Simulation summary

Formula  Symmetry  Case  Functional  Remark  Result
hydroxylated monoclinic HfO2(-111) with 2.3×10¹⁴ cm⁻² terminal and 2.3×10¹⁴ cm⁻² bridging OH groups  -  reaction O-H* + NiCp2 → O-Ni(C5H5)* + CpH (first ligand exchange), 1.31 nm² cell  RPBE//r2SCAN+rVV10  not checked against measurements  reactant adsorption energy (negative if bound) 0.35 eV; ΔE_rxn from the separated reactants to the separated products, at the most favourable site found 0.54 eV; pre-desorption reaction energy, from separated reactants to adsorbed products 0.96 eV
a-InZnO (In:Zn = 2:1)  -  In atom (bonded to 5 O and 1 H; to 5 O without the defect; 2.07 Å from the defect) at interstitial H (charge -1; as H on metal; nearest metals Zn at 1.7 Å, In at 2.1 Å, In at 3.0 Å, Zn at 3.3 Å and In at 3.9 Å)  r²SCAN  not checked against measurements; a learned potential made the glass; usually not the lowest form at this charge; without the cell's charged background, about 0.2 eV higher per unit of positive charge; with the core hole its sign may differ  initial-state In 1s core-level binding energy shift relative to the In average in the defect-free film 0.05 eV; defect-induced initial-state shift in the In 1s binding energy of the same atom -0.22 eV
SiH4 at the Si-terminated (111) surface of CoSi2 precovered by 0.7 iPr-dad per nm²  -  1.49 nm² cell, iPr-dad: 1,4-diisopropyl-1,4-diazabutadiene  RPBE//rev-vdW-DF2  the same calculation in rev-vdW-DF2 missed its lab check on clean surfaces; the clean surface's cell may differ in width  change in E_ads with respect to the pristine surface (positive = less strongly bound) 0.01 eV
thermal Rh ALD on a Rh(100) surface with MeCpRh(CHD) as precursor and NH3 as co-reactant  -  doses: 10 Pa for 2 s then 100 Pa for 10 s, with 5 s purges, chd: 1,3-cyclohexadiene  a mean-field microkinetic model on r2SCAN+rVV10//rev-vdW-DF2 (worse than guessing on published processes)  this model missed its lab check; the model has no sink for the precursor's carbon, so any that stays limits growth; saturation is unsure, as dense layers rebuild the surface; no growth of Rh, with solid C favoured; that may be false, as this functional puts deposition too far uphill  net growth per cycle (GPC) of Rh at 100 °C 0.00 atoms/nm²; net growth per cycle (GPC) of Rh at 200 °C 0.00 atoms/nm²; net growth per cycle (GPC) of Rh at 300 °C 0.00 atoms/nm²; net growth per cycle (GPC) of Rh at 400 °C 0.042 atoms/nm²
reaction Ir(C2H4)2(acac)* → Ir(CH3C(O)CC(CH3)O)(C2H4)2* + H* on Ir(211) precovered with 1.6 acac per nm²  -  1.82 nm² cell, acac: acetylacetonate  RPBE//rev-vdW-DF2  the layer has a lower arrangement that the search missed; the layer rearranges into a higher form than its reference, and a lower one may exist; the search may have missed a lower arrangement of the layer  E_TS − E(gas-phase reactant) 1.58 eV; change in transition-state energy from the clean surface, with both energies relative to the gas 1.47 eV
beta-Ga2O3  C2/m  interstitial H, charge +1  HSE06 (partly with r2SCAN force constants) + T-matrix  not checked against measurements; the defect's scattering is probably a little low; a charged defect's resonance can depend on the cell's size  minimum resonant phonon-scattering frequency, sharp or broad, from the phase shifts δ(ω) 5.2 THz
reaction Al(Cp)* → Al* + (Cp)* on Al/Ru-terminated RuAl(110)  -  -  RPBE//rev-vdW-DF2  an adsorbate's ring lies on the surface, and has nearly left its metal  activation energy (E_a) relative to the adsorbed reactant state 0.28 eV
gas-phase dissociative electron attachment e⁻ + GeMe2(CF3) → GeMe(CF3)⁻ + CH3  -  -  CCSD(T)//ωB97X-D3(BJ)  not checked against measurements  0 K thermochemical threshold energy 0.64 eV
amorphous In-Ga-Zn-O (In:Ga:Zn = 1:2:1)  -  O atom (bonded to 1 In, 2 Ga and 1 Zn; 3.36 Å from the defect) at an O vacancy holding one H (charge -1; as H on metal; the missing O was bonded to 1 In and 2 Zn; nearest metals Zn at 1.7 Å, Zn at 1.9 Å, In at 2.3 Å, Ga at 3.3 Å and Ga at 3.7 Å)  r²SCAN  not checked against measurements; a learned potential made the glass; metals trap two of the electrons, and in HSE06 such forms are almost never as stable as charge +1; without the cell's charged background, about 0.2 eV higher per unit of positive charge; with the core hole its sign may differ  initial-state O 1s core-level binding energy shift relative to the O average in the defect-free film 0.60 eV; defect-induced initial-state shift in the O 1s binding energy of the same atom 0.02 eV
amorphous In-Ga-Zn-O (In:Ga:Zn = 3:1:1)  -  O atom (bonded to 2 In and 1 Ga; 3.55 Å from the defect) at an O vacancy (charge +2; the missing O was bonded to 2 In and 1 Ga; nearest metals Ga at 2.1 Å, In at 2.2 Å, In at 2.3 Å, In at 3.2 Å and Zn at 3.3 Å)  r²SCAN  such values missed their lab check; a learned potential made the glass; includes a lasting rearrangement of the glass  ¹⁷O quadrupole coupling constant (C_Q) 6.21 MHz; EFG tensor asymmetry 0.63
wet-etch step in which aqueous F⁻ breaks the Si-Cl bond of Si(SiH3)3-Cl (a model cluster for silicon previously etched with a halogen)  -  1 further explicit water, etchant at 1 mol/L, associative path  DLPNO-CCSD(T)/CBS//B3LYP-D4 plus ωB97M-V/SMD solvation  this method missed its lab check; no saddle was found, so a constrained structure stands in for it; with so few waters the separated reactants lie too high, so the etchant seems too reactive  ΔG_TS1 relative to the sum of the isolated reactants (Si–F bond making, T = 25 °C) 26.8 kJ/mol; Gibbs free energy of TS2 (Si–Cl bond cleavage) relative to the separated reactants at 25 °C -62.5 kJ/mol
amorphous In-Ga oxide (In:Ga = 1:1)  -  O atom (neighbours Ga at 1.85 Å (which has 4 O), Ga at 1.88 Å (5 O), In at 2.21 Å (5 O); 3.9 Å from the defect) at an O vacancy (charge +2; the missing O was bonded to 2 In and 1 Ga; nearest metals In at 2.1 Å, In at 2.7 Å, Ga at 3.0 Å, Ga at 3.0 Å and Ga at 3.2 Å), 1 eV broadening, energy scale calibrated to ZnO's measured peak  r2SCAN with a full core hole  not checked against measurements; a learned potential made the glass; includes a lasting rearrangement of the glass  O K-edge absorption cross section at the 1st of 2 peaks 1.07 Mb; O K-edge XAS intensity at the top of peak 2 of 2 (as a cross section) 0.93 Mb
AlCl3 adsorbed on Al/Rh-terminated RhAl(110) precovered with 11.9 F per nm²  -  1.01 nm² cell  rev-vdW-DF2  the surface itself rearranges; the layer rearranges into a lower form than its reference; an adsorbed state may be short-lived; it may split as it lands; may include a further rebuilding of the surface  net Bader charge of the adsorbate 0.29 e; ΔWF on adsorption -0.10 eV; highest harmonic wavenumber of the adsorbate 550 1/cm
one bismuth atom adsorbed on a 1T-phase ZrS2 monolayer  -  -  PBEsol  the same calculation in r2SCAN+rVV10 missed its lab check on metal adatoms  adsorption energy referenced to the isolated gas-phase atom (negative if bound) -1.288 eV
Ru(acac)3(ads) → Ru(acac)2(ads) + acac(ads) on acac-precovered Ru(10-15) (1.2 acac/nm²)  -  1.69 nm² cell, acac: acetylacetonate  optB88-vdW//rev-vdW-DF2  the same calculation in rev-vdW-DF2 missed its lab check on clean surfaces' barriers; the barrier may be far too high, as the path may not begin at the reactant's lowest pose  activation energy (E_a) relative to the adsorbed reactant state 0.50 eV; E_TS − E(gas-phase reactant) -4.06 eV; change in transition-state energy from the clean surface, with both energies relative to the gas 0.81 eV
clean AlAs(110) slab  -  reaction H2S(g) → SH* + H* (dissociative adsorption; SH goes to the Al atom and H to the As atom) at two bonded surface atoms (bare Al and bare As), 1.36 nm² cell  r2SCAN+rVV10  this method missed its lab check on barriers  intrinsic activation energy (adsorbed state to transition state) 0.89 eV; relative energy of the TS (separated reactants = 0) -0.21 eV; reverse activation energy 1.08 eV
cleavage of Si2H6* into SiH3SiH2* and H* on the (100) face of Co/Si-terminated CoSi predosed with 0.6 iPr-dad per square nanometre  -  1.56 nm² cell, iPr-dad: 1,4-diisopropyl-1,4-diazabutadiene  rev-vdW-DF2  -  Si-H bond length in the transition state (breaking bond) 2.87 Å; magnitude of the imaginary frequency at the transition state in the rigid-slab approximation 125 1/cm; net Bader charge on the adsorbate in the activated complex -0.44 e; zero-point vibrational energy correction to the forward reaction barrier -0.10 eV
amorphous Ga-Zn oxide (Ga:Zn = 1:5)  -  O atom (bonded to 4 Zn; 3.46 Å from the defect) at interstitial H (charge -1; as a hydroxyl; nearest metals Zn at 2.2 Å, Zn at 2.3 Å, Zn at 2.3 Å, Zn at 2.4 Å and Zn at 2.5 Å)  LAK on r2SCAN geometries  such values missed their lab check; a learned potential made the glass; it may ionize in a larger cell; metals trap two of the electrons, and in HSE06 such forms are almost never as stable as charge +1  ¹⁷O quadrupole coupling constant (C_Q) 3.60 MHz
Ti(CH3)Cl3 adsorbate on gamma-TiAl(110) (Al termination) precovered with H at 8.8 nm⁻²  -  1.37 nm² cell  rev-vdW-DF2  -  shortest Ti–Al bond length between adsorbate and surface 2.70 Å; shortest Ti(adsorbate)–Ti(surface) bond length 2.78 Å; shortest C–Al bond length between adsorbate and surface 2.14 Å; shortest Cl–Al bond length between adsorbate and surface 2.32 Å; r(Ti–C) within the adsorbate 2.32 Å; longest C–H bond in the adsorbed species 1.11 Å
antipolar orthorhombic (Pbca) Hf0.5Zr0.5O2  -  clamped to the polar phase's (101) plane at -1% biaxial strain, in its own lowest orientation, one quasi-random Hf16Zr16O64 cell  PBEsol  not checked against measurements  shortest pseudocubic lattice parameter 4.984 Å; length of the middle pseudocubic axis 5.049 Å; longest pseudocubic axis 5.226 Å
beta-Si3N4  P63/m  Cd on Si's site, charge -1, spin 1/2, about Cs symmetry, nucleus: Cd with 4 N at 2.04 to 2.14 Å, part of the defect, 2.14 Å from the atom with the most spin  r2SCAN on HSE06 geometries  the isotropic part lacks core polarization  ¹¹¹Cd isotropic hyperfine coupling constant 63.8 MHz; axial hyperfine parameter b of ¹¹¹Cd (defined by A∥ = a + 2b) 5.78 MHz
amorphous In-Ga-Zn-O (In:Ga:Zn = 5:1:6)  -  Zn atom (bonded to 5 O; 3.86 Å from the defect) at an O vacancy (charge 0; the missing O was bonded to 3 In and 1 Zn; nearest metals Zn at 1.6 Å, In at 2.1 Å, In at 2.3 Å, In at 2.8 Å and In at 2.9 Å)  r²SCAN  such values missed their lab check; a learned potential made the glass  ⁶⁷Zn quadrupole coupling constant (C_Q) 30.3 MHz; EFG tensor asymmetry 0.25
H/Si(100)-(2×1) at 1 ML coverage (one H on each dimerized Si)  -  band of the C-C stretch of CH bonded to two C (mixed with the bend of CH bonded to two C; the 3rd highest in wavenumber of 3 such; one mode per cell) at the reacting site after the step Si-H* + CoCp2 → Si-C5H5* + CoH(C5H5), 1.2 nm² cell  rev-vdW-DF2  not checked against measurements; the product may have lower forms  IR intensity per cell with the field normal to the surface 0.1 km/mol
substitutional N on an O site near the amorphous SiO2/amorphous InGaZnO4 interface  -  6.5 Å into the amorphous InGaZnO4 from interface 1, at a site bonded to 1 Ga + 1 In + 1 Zn  r²SCAN  one site in one model; includes a wider rearrangement of the stack; its depth differs with its charge; the same calculation in HSE06 missed its lab check  effective U for charge state +1 -0.44 eV; effective U for charge state 0 -0.11 eV